Simulation summary

With LDA, we obtain for Cs3K2AgSb2 (space group #166) (-3% biaxial strain in the (0001) plane) a calculated smallest valence-to-conduction band gap at the same k-point of 1.409 eV.
Calculations on ordered Sn0.5Ge0.5Se2 (space group #112) with PBEsol yield a formation enthalpy of -0.24 eV atom⁻¹.